compound & case & functional & remark & principal ⁶⁹Ga hyperfine value (smallest in size) [MHz] & principal ⁶⁹Ga hyperfine value (middle in size) [MHz] & principal ⁶⁹Ga hyperfine value (largest in size) [MHz] \\
\hline
hexagonal gallium nitride & Li$_{i}$–Fe$_{Ga}$, charge 0, spin 2, about Cs symmetry, nucleus: Ga with 4 N at 1.92 to 1.95 Å, 3.01 Å from the atom with the most spin & DFT-HSE06 & the isotropic part lacks core polarization & 6.93 & 7.88 & 9.71 \\